DFT results

Crystal  Space group  System  Functional  Remark  Substitutional energy [eV]
Ca3SiO  #74  zirconium substituting for calcium (10-fold site), 1/18 substitution  PET-OMat-S (machine-learned potential)  -  1.55
ordered Sn0.4Si0.6  #8  antimony substituting for tin (site 1 of 4), 1/12 substitution  rVV10  doubtful: it includes the strain energy of another functional's geometry  0.65
Ni3Sn  P63/mmc  Cd substituting for Ni, 1 in 18  SevenNet-0 (machine-learned potential)  -  0.91
Sn3Si4Ge7  #44  aluminum substituting for silicon (site 4 of 4), 1/8 substitution  GGA-PBEsol  -  0.11
chalcopyrite ZnSnAs2  -  cobalt substituting for zinc, 1/10 substitution  MS-PBEl  doubtful: it includes the strain energy of another functional's geometry  0.67
Sc9ZrIn2  #123  hafnium substituting for scandium (site 1 of 4), 1/18 substitution  SevenNet-l3i5 (machine-learned potential)  -  0.02
KTlTe5  Cm  Pb substituting for Tl, 1 in 4  HSE06  -  0.23
Nb5Si3  P63/mcm  Bi substituting for Si, 1 in 12  r2SCAN-L  doubtful: it includes the strain energy of another functional's geometry  2.89